single interstitial Co atom in a-CaMgSi₂O₆, charge 0, mean over cells | HSE06 on r2SCAN geometries (remark: not checked against measurements; a learned potential made the glass; charge or spin leaves the guest in some cells; an electronic state is unsure) | barrier for 10 Å migration out of its deepest site: 2.32 eV
isolated neutral Li–Au diatomic system, lowest electronic state found, relative to the separate atoms | scalar-relativistic CCSD(T) (remark: not checked against measurements) | interatomic potential at 0.9 Å: 50.74 eV | interatomic potential at 1 Å: 31.86 eV | interatomic potential at 1.1 Å: 19.86 eV | interatomic potential at 1.2 Å: 12.13 eV | interatomic potential at 1.3 Å: 7.062 eV | interatomic potential at 1.4 Å: 3.672 eV
isolated neutral He–Br diatomic system, lowest electronic state found, relative to the separate atoms | scalar-relativistic Hartree-Fock (remark: not checked against measurements) | interatomic potential at 0.3 Å: 595.4 eV | interatomic potential at 0.35 Å: 421.8 eV | interatomic potential at 0.4 Å: 311.4 eV | interatomic potential at 0.45 Å: 235.2 eV | interatomic potential at 0.5 Å: 179.4 eV | interatomic potential at 0.6 Å: 105.4 eV
otherwise H-passivated Si(001)-2×1 surface with rebonded SB steps, reaction C2H2(g) → C2H2* (addition to dangling bonds; one C atom bonds to each site) at the two atoms of the upper terrace's last dimer (bare Si and bare Si), 4.73 nm² cell | r2SCAN+rVV10 (remark: this method missed its lab check on barriers) | energy barrier measured from the adsorbed state: 0.05 eV | energy of the transition state above the separated reactants: -0.77 eV | reverse activation barrier E_a(rev): 2.33 eV | ΔE‡_overall, largest rise from any state to a subsequent one: 0.05 eV